DFT results

CCHCCHO* + O* -> CCHCCO* + OH* on Ru (10-11) was studied in optB88-vdW//rev-vdW-DF2 (remark: the same calculation in rev-vdW-DF2 missed its lab check), where its transition-state energy relative to the separately adsorbed reactants equals 1.94 eV. the surface reaction AlH(CH3)2(ads) + TiI4(ads) → AlH(CH3)2I(ads) + TiI3(ads) on Al-terminated Al3Ti(110) was studied in RPBE//rev-vdW-DF2, where its transition-state energy relative to the separately adsorbed reactants equals 0.31 eV. H2O* + I* -> HI* + OH* on Mo (110) was studied in r2SCAN+rVV10//rev-vdW-DF2 (remark: the same calculation in rev-vdW-DF2 missed its lab check), where its transition-state energy relative to the separately adsorbed reactants equals 1.38 eV. Within optB88-vdW//rev-vdW-DF2, the reaction AlCl* + H* → Al* + HCl* on Rh(111) (remark: the same calculation in rev-vdW-DF2 missed its lab check) is found to have a transition-state energy relative to the separately adsorbed reactants of 2.07 eV.